We ran r2SCAN meta-GGA on Ag2CdSiS2Se2 (Fmm2) and found that its lowest zone-center optical phonon frequency (negative if imaginary) is 30.79 1/cm.

When TiN (P-6m2, hexagonal) is calculated with HISS, the lowest zone-center optical phonon frequency (negative if imaginary) is 477.5 1/cm.

We ran HSE06 hybrid DFT on PbSiN2 (I-42d) (on the lattice of CaSiN2) and found that its lowest zone-center optical phonon frequency (negative if imaginary) is -258.4 1/cm.

When Nb3TiC4 (Cmmm) is calculated with DFT (PBEsol), the lowest zone-center optical phonon frequency (negative if imaginary) is 151.7 1/cm, the total EPC strength λ is 0.647 and the electronic mean free path at T = 300 K is 4.933 nm.

When rhombohedral Sb (R-3m, rhombohedral) ([1-100]–[0001] shear strain: +1.12%) is calculated with r2SCAN meta-GGA, the lowest zone-center optical phonon frequency (negative if imaginary) is 113.1 1/cm.

We ran GFN1-xTB (tight binding) on Zr3S2Se4 (P-3m1, trigonal) (remark: doubtful: it relaxed to a cell whose proportions differ from the given one's by over 8%) and found that its lowest zone-center optical phonon frequency (negative if imaginary) is 18.70 1/cm.

When Cd2Ge2AsP3 (C2, monoclinic) (uniaxially strained by +2% along [100]) is calculated with DFT (PBEsol), the lowest zone-center optical phonon frequency (negative if imaginary) is 55.36 1/cm.

When Sc2CoPd (P4/mmm, tetragonal) is calculated with HISS, the lowest zone-center optical phonon frequency (negative if imaginary) is 130.0 1/cm.